r2SCAN meta-GGA run on YbRu2Si2 [I4/mmm], (100) surface, 4.1 Å film finished: surface energy = 2.19 J/m^2
r2SCAN+SOC run on Ta3Pt4(110) surface [I4/mmm, No. 139], 11.9 Å film (remark: doubtful: it includes the strain energy of another functional's geometry) finished: surface energy = 1.99 J/m^2
r2SCAN meta-GGA run on Sc4Rh2CuZn(10-10) surface [R-3m, No. 166], 3.9 Å film finished: surface energy = 1.54 J/m^2
WC run on Hf5Ru4In(101) surface [P4/mmm, No. 123], 9.4 Å film (remark: doubtful: it includes the strain energy of another functional's geometry) finished: surface energy = 2.65 J/m^2
PET-OMat-S (machine-learned potential) run on Sc3VRu4(110) surface [P4/mmm, No. 123], 6.6 Å film finished: surface energy = 1.94 J/m^2
r2SCAN meta-GGA run on CdS [Pmmn], (010) surface, 19.1 Å film finished: surface energy = 0.30 J/m^2
DFT (PBEsol) run on AuAg3In(11-20) surface [R3m, No. 160], 5.9 Å film finished: surface energy = 0.90 J/m^2
HSE06 hybrid DFT run on Au2Ag7Ga2(010) surface [C2/m, No. 12], 8.0 Å film (remark: doubtful: it includes the strain energy of another functional's geometry) finished: surface energy = 1.03 J/m^2
r2SCAN meta-GGA run on SrO3(100) surface [Aea2, No. 41], 14.7 Å film finished: surface energy = 0.55 J/m^2
WC run on InAl4PSb4(100) surface [I-4, No. 82], 9.6 Å film (remark: doubtful: it includes the strain energy of another functional's geometry) finished: surface energy = 0.91 J/m^2
DFT (PBEsol) run on RhNi4 [I4/mmm], (110) surface, 3.6 Å film finished: surface energy = 2.57 J/m^2
DFT (PBEsol) run on Ga4NP2As(010) surface [Cm, No. 8], 9.3 Å film finished: surface energy = 0.68 J/m^2